Relaxed structures from a DFT study of Al on Si's site near the interface of SiO2 on the polar faces of Al0.25Ga0.75N

They can include metastable forms and reference structures, such as a clean host or a free molecule. Learned potentials proposed many of the starting structures, and made any amorphous part.

A periodic cell (Al21Ga59H6N75O73Si32, charge -1), relaxed in r2SCAN:
266
Lattice="11.4786 0 0 -0.4415 11.4701 0 0.8757 -0.6175 24.9292" pbc="T T T"
N 8.474 7.155 0.513
N 2.287 8.827 0.452
N 4.616 11.042 0.595
N 9.387 4.136 0.695
N 3.279 5.703 0.732
N 0.141 6.431 0.7
N 5.404 7.916 0.7
N 6.224 4.877 0.759
N 1.869 0.398 0.874
N 10.365 1.113 0.934
N 7.213 1.888 0.876
N 1.022 3.38 0.853
N 10.741 9.544 0.854
N 7.777 10.31 0.861
N 4.119 2.681 0.957
Ga 10.277 7.693 1.234
Ga 4.077 9.283 1.22
Ga 3.735 0.83 1.302
Ga 11.141 4.687 1.333
Ga 8.015 5.386 1.262
Ga 1.9 7.022 1.258
Ga 7.206 8.5 1.312
Al 1.041 10.048 1.278
Ga 6.783 0.067 1.351
Ga 9.004 2.372 1.407
Ga 2.773 3.961 1.43
Al 5.004 6.159 1.383
Al 9.478 10.838 1.442
Al 0.584 1.641 1.456
Ga 5.897 3.153 1.504
N 10.267 7.71 3.219
N 4.1 9.216 3.229
N 1.095 9.973 3.202
N 6.769 0.078 3.307
N 3.721 0.844 3.285
N 0.621 1.635 3.323
N 11.163 4.68 3.285
N 8.027 5.437 3.253
N 4.999 6.208 3.286
N 1.964 7.004 3.257
N 7.152 8.474 3.266
N 9.441 10.784 3.318
N 8.969 2.393 3.354
N 5.903 3.195 3.419
N 2.801 3.987 3.366
Ga 1.945 0.318 3.874
Ga 10.321 1.113 3.931
Ga 4.115 2.642 3.946
Ga 1.024 3.426 3.947
Ga 9.387 4.199 3.925
Al 6.312 4.966 3.924
Al 3.254 5.74 3.908
Ga 0.158 6.472 3.873
Ga 8.509 7.212 3.896
Al 5.417 7.979 3.869
Al 2.375 8.751 3.882
Ga 10.779 9.49 3.864
Ga 7.656 10.264 3.918
Ga 4.567 11.011 3.917
Ga 7.205 1.862 3.969
N 1.938 0.334 5.823
N 6.324 4.968 5.821
N 3.231 5.751 5.812
N 5.413 8.02 5.784
N 2.403 8.733 5.811
N 10.776 9.506 5.814
N 10.32 1.106 5.868
N 7.191 1.832 5.907
N 4.113 2.643 5.887
N 0.993 3.438 5.88
N 9.442 4.208 5.875
N 0.184 6.445 5.851
N 8.523 7.24 5.853
N 7.623 10.303 5.878
N 4.599 11.002 5.887
Al 1.926 6.978 6.421
Al 6.766 0.081 6.485
Ga 3.699 0.834 6.479
Ga 0.618 1.616 6.475
Ga 8.983 2.391 6.458
Ga 5.897 3.181 6.49
Ga 2.78 3.954 6.456
Al 11.183 4.692 6.455
Ga 8.08 5.457 6.52
Ga 5.009 6.241 6.505
Ga 10.305 7.738 6.462
Ga 7.175 8.5 6.499
Al 4.14 9.249 6.453
Ga 1.057 10.026 6.459
Ga 9.433 10.773 6.45
N 11.189 4.666 8.34
N 1.933 6.958 8.32
N 6.768 0.102 8.38
N 3.679 0.883 8.433
N 0.658 1.573 8.419
N 8.985 2.38 8.377
N 5.871 3.224 8.446
N 2.815 3.916 8.392
N 10.284 7.769 8.41
N 4.183 9.227 8.367
N 1.074 10.092 8.425
N 9.447 10.762 8.387
N 8.04 5.439 8.474
N 5.065 6.242 8.501
N 7.138 8.477 8.465
Al 4.122 2.672 8.944
Ga 0.125 6.462 8.946
Ga 2.385 8.754 8.923
Ga 10.317 1.096 8.979
Ga 7.216 1.905 9.024
Ga 1.037 3.388 9.04
Ga 9.424 4.161 9.023
Ga 3.276 5.683 9.035
Ga 7.668 10.278 9.005
Ga 4.567 11.039 9.03
Al 1.967 0.366 9.055
Al 6.325 4.948 9.141
Ga 8.522 7.237 9.108
Ga 10.786 9.535 9.086
Al 5.427 8.005 9.156
N 4.095 2.727 10.778
N 10.313 1.114 10.88
N 9.444 4.099 10.932
N 0.161 6.489 10.867
N 2.371 8.681 10.857
N 7.709 10.287 10.92
N 2.009 0.389 11.004
N 7.269 1.913 10.971
N 1.001 3.307 10.984
N 3.208 5.721 11.016
N 8.546 7.241 11.046
N 4.546 11.021 11.012
N 6.324 4.932 11.105
N 5.353 8.076 11.145
N 10.842 9.578 11.085
Al 1.881 6.951 11.202
Ga 6.807 0.11 11.521
Ga 3.826 1.003 11.527
Ga 11.208 4.671 11.529
Al 0.563 1.537 11.564
Al 9.034 2.363 11.561
Ga 5.832 3.078 11.577
Ga 1.198 10.052 11.589
Ga 9.445 10.829 11.56
Ga 2.758 3.891 11.657
Ga 8.175 5.405 11.669
Ga 7.228 8.538 11.686
Al 3.956 9.336 11.664
Ga 4.975 6.215 11.814
Ga 10.34 7.738 11.752
O 5.097 1.934 13.006
O 2.716 9.759 13.092
O 11.729 0.95 13.179
H 2.813 3.798 13.173
O 6.968 -0.071 13.287
O 9.322 2.12 13.251
O 11.421 5.156 13.258
H 10.538 7.852 13.266
O 8.733 5.261 13.372
O 7.545 8.907 13.451
O 4.948 6.057 13.635
O 9.108 11.028 13.726
Si 10.315 1.076 13.968
Si 7.519 10.4 14.043
Si 10.118 5.238 14.199
Si 5.224 2.248 14.623
O 3.222 7.698 14.644
O 6.408 3.387 14.728
Si 3.007 9.296 14.685
O 4.432 10.008 14.91
Si 4.105 6.363 14.986
O 3.736 2.697 15.055
O 10.192 3.978 15.197
O 10.128 6.537 15.193
O 2.999 5.203 15.275
O 10.643 1.448 15.5
O 5.616 0.995 15.552
O 6.942 10.471 15.559
O 1.181 3.212 15.701
O 1.87 9.678 15.748
Si 2.727 3.701 15.834
O 7.781 5.58 15.859
Si 5.391 10.896 15.867
Si 11.093 2.944 16.02
Si 7.14 4.07 16.03
O 5.033 6.593 16.329
Si 8.964 6.664 16.297
O 8.659 8.264 16.499
O 10.903 9.738 16.599
O 8.148 3.001 16.709
O 5.927 4.266 17.081
Si 0.962 9.431 17.115
Si 9.492 9.404 17.33
O 3.115 3.622 17.37
O 4.92 10.55 17.36
O 10.625 3.068 17.573
O 8.6 10.737 17.616
Si 5.559 5.741 17.651
O 9.444 6.174 17.763
O 1.09 7.987 17.764
Si 9.067 2.965 18.061
O 1.411 10.592 18.198
O 6.892 6.264 18.464
Si 3.114 4.514 18.72
O 4.373 5.56 18.703
O 9.888 8.904 18.823
O 8.9 1.585 18.859
O 1.78 5.336 18.867
Si 8.392 5.769 18.933
Si 4.96 10.977 18.928
Si 8.493 0.033 18.955
O 8.545 4.15 19.048
O 4.486 0.833 19.136
O 6.92 -0.051 19.174
Al 1.363 6.986 19.204
Si 1.708 -0.418 19.755
O 3.441 3.371 19.814
O 4.539 9.692 19.822
O 2.089 1.142 19.995
O 2.706 7.749 20.012
Si 3.58 1.802 20.088
Si 9.963 9.79 20.187
O 11.233 10.776 20.237
O 8.809 6.461 20.323
O 11.498 6.79 20.325
O 8.695 10.785 20.256
Si 3.31 9.034 20.686
O 2.221 10.243 20.771
Si 10.142 7.066 21.06
O 9.942 8.667 21.327
O 4.325 1.846 21.527
O 5.821 -0.271 22.085
O 3.658 8.683 22.272
Si 5.251 1.127 22.601
O 10.061 6.418 22.596
O 6.156 8.609 23.167
O 5.325 4.151 23.253
O 11.473 4.241 23.3
O 1.539 7.308 23.261
O 6.436 1.913 23.395
O 10.187 1.884 23.399
O 8.761 4.062 23.394
O 2.73 4.683 23.366
O 7.378 6.218 23.427
O 1.551 0.876 23.515
O 4.669 6.584 23.549
Si 2.686 8.378 23.533
Ga 6.015 10.345 23.524
O 8.2 -0.58 23.591
Ga 1.163 5.568 23.648
O 8.709 8.305 23.613
O 10.338 10.32 23.632
Ga 7.001 3.697 23.733
Si 8.934 6.719 23.698
O 1.961 9.847 23.69
O 4.143 0.597 23.751
Si 10.195 3.433 23.802
Si 6.135 7.212 23.849
Ga 11.283 0.565 23.873
Si 4.184 5.055 23.854
Si 2.712 -0.077 24.037
Si 8.861 9.836 24.011
H 8.049 1.242 24.779
H 1.928 2.755 24.756
H 11.565 9.019 24.762
H 5.094 2.11 24.873

A periodic cell (Al21Ga59H6N75O73Si32, charge +1), relaxed in r2SCAN:
266
Lattice="11.4786 0 0 -0.4415 11.4701 0 0.8757 -0.6175 24.9292" pbc="T T T"
N 2.243 8.835 0.419
N 8.408 7.188 0.522
N 4.555 11.057 0.645
N 9.335 4.155 0.665
N 6.179 4.87 0.739
N 3.231 5.699 0.722
N 0.092 6.447 0.665
N 5.342 7.918 0.693
N 0.974 3.382 0.84
N 10.694 9.56 0.817
N 7.701 10.334 0.811
N 1.8 0.389 0.858
N 10.306 1.125 0.915
N 7.163 1.892 0.864
N 4.074 2.686 0.973
Ga 1.853 7.018 1.25
Ga 10.23 7.707 1.227
Ga 3.658 0.85 1.345
Ga 11.092 4.698 1.317
Ga 7.967 5.397 1.262
Ga 7.143 8.521 1.325
Ga 4.018 9.27 1.25
Al 0.989 10.042 1.291
Ga 6.745 0.092 1.405
Ga 8.955 2.394 1.401
Ga 2.718 3.966 1.445
Al 4.957 6.152 1.383
Al 9.418 10.848 1.419
Al 0.521 1.65 1.458
Ga 5.853 3.159 1.519
N 7.984 5.45 3.239
N 1.924 7.017 3.237
N 10.227 7.725 3.199
N 4.055 9.227 3.229
N 1.052 9.982 3.195
N 6.726 0.094 3.324
N 3.671 0.855 3.295
N 0.577 1.646 3.314
N 8.926 2.411 3.339
N 11.122 4.695 3.263
N 4.96 6.217 3.276
N 7.105 8.493 3.258
N 9.391 10.795 3.29
N 5.862 3.207 3.419
N 2.758 4 3.367
Ga 1.893 0.329 3.887
Ga 10.273 1.127 3.922
Ga 0.978 3.442 3.946
Ga 9.349 4.217 3.921
Al 6.273 4.98 3.93
Al 3.214 5.754 3.91
Ga 0.118 6.484 3.866
Ga 8.468 7.225 3.886
Al 5.376 7.987 3.875
Al 2.33 8.759 3.886
Ga 10.73 9.504 3.858
Ga 7.618 10.275 3.927
Ga 4.521 11.023 3.933
Ga 7.169 1.887 3.982
Ga 4.073 2.661 3.958
N 1.902 0.351 5.825
N 10.283 1.128 5.85
N 6.291 4.985 5.818
N 3.199 5.771 5.808
N 0.156 6.464 5.836
N 8.488 7.256 5.833
N 5.379 8.036 5.779
N 2.369 8.75 5.805
N 10.74 9.526 5.801
N 7.161 1.855 5.906
N 4.082 2.664 5.887
N 0.961 3.46 5.872
N 9.412 4.229 5.862
N 7.589 10.32 5.868
N 4.564 11.019 5.886
Al 1.896 6.996 6.422
Ga 10.27 7.751 6.442
Ga 9.397 10.799 6.437
Al 6.736 0.102 6.48
Ga 3.668 0.857 6.479
Ga 0.579 1.641 6.463
Ga 8.953 2.416 6.457
Ga 5.866 3.202 6.499
Ga 2.749 3.975 6.459
Al 11.151 4.714 6.452
Ga 8.05 5.474 6.515
Ga 4.978 6.258 6.511
Ga 7.145 8.516 6.493
Al 4.108 9.264 6.455
Ga 1.024 10.04 6.454
N 11.166 4.694 8.333
N 1.914 6.986 8.32
N 6.745 0.128 8.366
N 3.658 0.911 8.428
N 0.63 1.608 8.401
N 8.965 2.411 8.371
N 5.85 3.246 8.449
N 2.799 3.942 8.392
N 10.255 7.782 8.381
N 7.12 8.499 8.45
N 4.158 9.247 8.366
N 1.046 10.11 8.423
N 9.414 10.798 8.364
N 8.02 5.459 8.464
N 5.044 6.262 8.501
Ga 0.104 6.49 8.939
Ga 2.369 8.774 8.927
Al 1.938 0.402 9.008
Ga 10.294 1.127 8.967
Ga 7.199 1.926 9.021
Al 4.103 2.7 8.952
Ga 1.018 3.423 9.029
Ga 9.404 4.19 9.027
Ga 3.256 5.71 9.041
Ga 10.731 9.549 9.03
Ga 7.639 10.303 8.99
Ga 4.553 11.062 9.015
Al 6.311 4.97 9.141
Ga 8.499 7.254 9.094
Al 5.414 8.026 9.148
N 4.086 2.744 10.797
N 10.31 1.15 10.869
N 9.439 4.132 10.943
N 0.147 6.528 10.854
N 2.353 8.728 10.891
N 7.686 10.318 10.899
N 1.977 0.42 10.957
N 7.271 1.936 10.961
N 1.002 3.352 10.97
N 3.196 5.758 11.025
N 8.536 7.26 11.027
N 10.775 9.593 11.017
N 4.545 11.05 10.987
N 6.326 4.954 11.103
N 5.359 8.101 11.123
Al 1.862 6.983 11.226
Ga 1.1 10.085 11.378
Ga 6.794 0.143 11.522
Ga 3.8 0.999 11.46
Al 0.557 1.593 11.535
Ga 11.207 4.712 11.519
Ga 9.42 10.868 11.52
Al 9.027 2.393 11.555
Ga 5.839 3.103 11.582
Ga 2.752 3.922 11.669
Ga 8.175 5.439 11.684
Ga 10.313 7.761 11.735
Ga 7.23 8.563 11.666
Al 3.987 9.364 11.676
Ga 4.98 6.246 11.785
O 5.219 1.997 13.028
O 11.774 1.073 13.171
O 9.313 2.155 13.25
H 2.811 3.817 13.187
O 11.477 5.224 13.241
H 10.552 7.907 13.242
O 3.053 9.732 13.177
O 6.99 -0.117 13.281
O 8.79 5.384 13.387
O 7.654 8.913 13.421
O 4.99 6.104 13.606
O 9.19 11.071 13.638
Si 10.352 1.141 13.938
Si 7.633 10.412 13.987
Si 10.183 5.295 14.191
Si 5.351 2.258 14.638
Si 3.255 9.289 14.736
O 6.521 3.407 14.811
O 3.284 7.685 14.813
Si 4.213 6.363 14.993
O 3.855 2.672 15.094
O 10.254 3.993 15.141
O 4.685 9.891 15.126
O 3.13 5.189 15.317
O 10.248 6.546 15.259
O 5.745 0.985 15.549
O 10.684 1.48 15.488
O 7.205 10.546 15.544
O 1.27 3.222 15.64
O 2.066 9.771 15.749
Si 2.821 3.68 15.813
Si 5.654 10.92 15.889
Si 11.178 2.979 15.965
O 7.922 5.568 15.967
Si 7.254 4.059 16.116
O 5.218 6.584 16.28
Si 9.089 6.678 16.364
O 8.821 8.293 16.576
O 11.072 9.757 16.606
O 8.261 2.987 16.799
Si 1.146 9.628 17.066
O 6.039 4.266 17.173
O 3.144 3.603 17.376
Si 9.66 9.431 17.382
O 5.362 10.622 17.443
O 10.774 3.188 17.532
Si 5.668 5.776 17.634
O 8.776 10.753 17.715
O 1.323 8.09 17.806
O 9.569 6.242 17.859
Si 9.25 3.023 18.097
O 1.604 10.684 18.2
O 6.972 6.296 18.489
O 4.394 5.687 18.61
Si 3.242 4.539 18.676
Si 5.749 -0.334 18.946
O 9.246 1.644 18.922
O 1.858 5.27 18.933
O 10.185 8.943 18.85
Si 8.46 5.803 18.977
Si 8.787 0.117 19.056
O 4.724 0.919 19.082
O 8.687 4.194 19.089
Al 1.119 6.747 19.225
O 1.994 8.269 19.174
O 7.213 0.146 19.375
Si 1.969 -0.34 19.768
O 2.248 1.259 19.826
O 3.706 3.464 19.787
O 4.899 9.851 19.902
Si 3.745 1.881 19.97
Si 10.255 9.786 20.247
O 9.034 10.837 20.319
O 8.768 6.535 20.382
O 11.42 6.516 20.416
O 11.589 10.683 20.369
O 2.631 10.575 20.833
Si 10.115 7.021 21.151
Si 4.018 9.899 21.246
O 10.158 8.633 21.354
O 4.375 1.808 21.456
O 5.418 -0.496 22.213
O 3.688 8.637 22.205
Si 5.128 1.135 22.648
O 10.023 6.406 22.675
O 1.581 7.286 23.169
O 6.053 8.611 23.187
O 6.439 1.75 23.318
O 5.251 3.994 23.316
O 8.693 4.032 23.345
O 11.424 4.242 23.267
O 2.69 4.65 23.346
O 10.116 1.89 23.371
O 7.332 6.223 23.428
O 1.468 0.86 23.478
O 4.656 6.506 23.491
O 8.639 8.327 23.541
Si 2.689 8.373 23.506
O 7.663 10.879 23.474
Ga 1.131 5.557 23.634
O 2.031 9.878 23.576
O 10.255 10.347 23.587
Ga 6.967 3.631 23.736
Si 8.868 6.749 23.732
Ga 5.972 10.31 23.711
O 4.017 0.736 23.779
Si 10.14 3.44 23.774
Ga 11.206 0.585 23.868
Si 4.143 4.996 23.857
Si 6.079 7.192 23.852
Si 2.628 -0.056 24.044
Si 8.786 9.855 23.965
H 1.89 2.765 24.744
H 11.516 9.027 24.724
H 8.006 1.236 24.769
H 5.006 2.129 24.891

A periodic cell (Al21Ga59H6N75O73Si32, charge +1), relaxed in r2SCAN:
266
Lattice="11.4786 0 0 -0.4415 11.4701 0 0.8757 -0.6175 24.9292" pbc="T T T"
N 2.292 8.818 0.446
N 8.477 7.155 0.51
N 4.622 11.04 0.604
N 9.395 4.133 0.696
N 3.285 5.692 0.734
N 0.148 6.423 0.705
N 5.406 7.911 0.7
N 6.232 4.874 0.76
N 1.876 0.386 0.87
N 10.37 1.106 0.936
N 7.22 1.883 0.878
N 1.028 3.371 0.857
N 10.751 9.539 0.853
N 7.78 10.302 0.858
N 4.125 2.673 0.96
Ga 10.283 7.689 1.235
Ga 4.082 9.277 1.225
Ga 3.738 0.824 1.315
Ga 11.148 4.678 1.339
Ga 8.025 5.383 1.265
Ga 1.907 7.012 1.265
Ga 7.208 8.495 1.318
Al 1.048 10.039 1.288
Ga 6.792 0.063 1.362
Ga 9.012 2.368 1.41
Ga 2.777 3.952 1.438
Al 5.01 6.154 1.388
Al 9.483 10.83 1.443
Al 0.59 1.631 1.458
Ga 5.904 3.148 1.505
N 10.273 7.705 3.221
N 4.104 9.21 3.231
N 1.101 9.967 3.208
N 6.775 0.072 3.314
N 3.725 0.838 3.292
N 0.626 1.627 3.326
N 11.17 4.674 3.292
N 8.034 5.432 3.256
N 5.005 6.202 3.29
N 1.969 6.998 3.261
N 7.157 8.468 3.27
N 9.445 10.777 3.32
N 8.976 2.387 3.36
N 5.909 3.189 3.42
N 2.807 3.98 3.372
Ga 1.95 0.311 3.88
Ga 10.326 1.105 3.934
Ga 4.121 2.637 3.949
Ga 1.03 3.418 3.95
Ga 9.393 4.194 3.928
Al 6.318 4.96 3.927
Al 3.26 5.734 3.912
Ga 0.164 6.467 3.875
Ga 8.515 7.206 3.897
Al 5.422 7.973 3.872
Al 2.381 8.744 3.887
Ga 10.784 9.483 3.866
Ga 7.663 10.256 3.921
Ga 4.572 11.004 3.922
Ga 7.211 1.858 3.972
N 1.941 0.33 5.831
N 6.328 4.962 5.826
N 3.234 5.747 5.819
N 5.417 8.016 5.788
N 2.406 8.729 5.819
N 10.779 9.502 5.82
N 10.323 1.1 5.874
N 7.196 1.828 5.912
N 4.118 2.639 5.893
N 0.997 3.433 5.887
N 9.446 4.203 5.882
N 0.188 6.442 5.858
N 8.527 7.235 5.858
N 7.629 10.297 5.883
N 4.602 10.998 5.892
Al 1.93 6.974 6.424
Al 6.769 0.075 6.485
Ga 3.704 0.83 6.481
Ga 0.621 1.611 6.476
Ga 8.986 2.386 6.459
Ga 5.902 3.176 6.491
Ga 2.786 3.949 6.454
Al 11.188 4.689 6.455
Ga 8.083 5.452 6.518
Ga 5.013 6.237 6.504
Ga 10.308 7.733 6.461
Ga 7.178 8.495 6.499
Al 4.144 9.245 6.455
Ga 1.06 10.021 6.46
Ga 9.436 10.768 6.453
N 11.19 4.665 8.348
N 1.933 6.955 8.332
N 6.772 0.098 8.385
N 3.681 0.88 8.439
N 0.658 1.571 8.425
N 8.988 2.377 8.383
N 2.816 3.913 8.397
N 10.285 7.769 8.418
N 4.186 9.224 8.372
N 1.074 10.089 8.431
N 9.45 10.76 8.395
N 5.873 3.22 8.451
N 8.043 5.437 8.478
N 5.067 6.239 8.505
N 7.142 8.474 8.471
Al 4.125 2.667 8.942
Ga 0.128 6.46 8.944
Ga 2.389 8.755 8.924
Ga 10.32 1.093 8.983
Ga 7.218 1.899 9.024
Ga 1.041 3.383 9.033
Ga 9.424 4.159 9.022
Ga 3.281 5.68 9.031
Ga 7.671 10.275 9.009
Ga 4.57 11.036 9.028
Al 1.969 0.363 9.056
Al 6.325 4.944 9.138
Ga 8.524 7.234 9.104
Ga 10.791 9.534 9.088
Al 5.428 8.002 9.156
N 4.088 2.731 10.785
N 10.311 1.113 10.887
N 9.446 4.098 10.938
N 0.154 6.496 10.876
N 2.371 8.684 10.859
N 7.709 10.286 10.926
N 2.005 0.392 11.007
N 7.268 1.912 10.973
N 0.993 3.309 10.988
N 3.206 5.719 11.023
N 4.546 11.022 11.012
N 6.322 4.93 11.108
N 8.542 7.243 11.051
N 5.353 8.076 11.149
N 10.842 9.582 11.102
Al 1.882 6.957 11.198
Ga 6.801 0.11 11.522
Ga 3.821 0.997 11.525
Ga 11.207 4.675 11.529
Al 0.561 1.534 11.571
Al 9.027 2.36 11.571
Ga 5.834 3.077 11.579
Ga 2.757 3.896 11.635
Ga 1.205 10.057 11.599
Ga 9.439 10.831 11.575
Ga 8.16 5.409 11.665
Ga 10.333 7.742 11.738
Ga 7.22 8.542 11.695
Al 3.956 9.339 11.661
Ga 4.976 6.221 11.814
O 5.099 1.936 13.004
O 2.707 9.777 13.086
O 11.729 0.955 13.188
H 2.76 3.785 13.169
O 6.965 -0.067 13.289
O 9.325 2.133 13.259
O 11.415 5.151 13.262
H 10.495 7.858 13.27
O 8.733 5.249 13.368
O 7.548 8.914 13.458
O 4.943 6.06 13.635
O 9.106 11.036 13.729
Si 10.314 1.084 13.975
Si 7.518 10.409 14.048
Si 10.117 5.236 14.205
Si 5.222 2.255 14.617
O 3.215 7.714 14.636
O 6.407 3.391 14.728
Si 3.006 9.312 14.673
O 4.431 10.019 14.898
O 3.728 2.727 15.031
Si 4.097 6.379 14.978
O 10.184 3.994 15.22
O 10.115 6.553 15.178
O 2.979 5.226 15.264
O 10.639 1.456 15.508
O 5.593 1.007 15.558
O 6.939 10.487 15.563
O 1.171 3.226 15.698
O 1.867 9.694 15.739
Si 2.712 3.721 15.812
O 7.773 5.584 15.846
Si 5.385 10.906 15.86
Si 11.087 2.948 16.032
Si 7.134 4.07 16.032
O 5.02 6.605 16.326
Si 8.946 6.673 16.29
O 8.646 8.273 16.493
O 10.893 9.725 16.587
O 8.144 3.008 16.717
O 5.919 4.279 17.08
Si 0.956 9.474 17.093
Si 9.477 9.409 17.33
O 3.103 3.645 17.353
O 4.908 10.549 17.35
O 10.624 3.076 17.584
Si 5.56 5.757 17.642
O 8.598 10.746 17.618
O 9.441 6.182 17.749
O 1.118 8.029 17.78
Si 9.063 2.97 18.071
O 1.396 10.618 18.187
O 6.892 6.279 18.454
Si 3.13 4.517 18.711
O 4.367 5.579 18.697
O 9.893 8.907 18.817
O 8.901 1.59 18.869
O 1.778 5.339 18.859
Si 8.391 5.777 18.925
Si 4.955 10.995 18.907
Si 8.486 0.042 18.957
O 8.542 4.162 19.049
O 4.467 0.84 19.114
O 6.909 -0.032 19.165
Al 1.338 6.985 19.195
Si 1.684 -0.397 19.749
O 3.434 3.378 19.804
O 4.533 9.71 19.816
O 2.713 7.769 19.947
O 2.084 1.151 20.003
Si 3.576 1.805 20.08
Si 9.952 9.798 20.182
O 11.211 10.8 20.223
O 8.819 6.476 20.309
O 11.506 6.791 20.332
O 8.673 10.773 20.255
Si 3.311 9.054 20.674
O 2.191 10.225 20.744
Si 10.136 7.07 21.07
O 9.97 8.674 21.322
O 4.33 1.844 21.508
O 5.833 -0.27 22.096
O 3.638 8.625 22.229
Si 5.244 1.133 22.596
O 10.058 6.422 22.595
O 6.11 8.611 23.172
O 5.334 4.138 23.253
O 11.477 4.237 23.292
O 1.546 7.29 23.253
O 6.435 1.926 23.372
O 10.185 1.878 23.405
O 8.776 4.071 23.391
O 2.737 4.663 23.364
O 7.374 6.213 23.423
O 1.552 0.861 23.51
O 4.673 6.564 23.539
Si 2.691 8.359 23.538
O 8.203 -0.582 23.585
O 8.684 8.303 23.595
Ga 6.02 10.348 23.555
O 10.34 10.31 23.632
O 4.144 0.603 23.74
Ga 7.021 3.721 23.738
Ga 1.172 5.549 23.661
Si 8.93 6.718 23.701
O 2 9.842 23.658
Si 10.203 3.428 23.803
Ga 11.284 0.558 23.874
Si 4.186 5.039 23.863
Si 6.132 7.208 23.852
Si 2.717 -0.083 24.037
Si 8.862 9.83 24.011
H 8.068 1.235 24.782
H 1.935 2.747 24.76
H 11.572 9.014 24.76
H 5.087 2.102 24.875
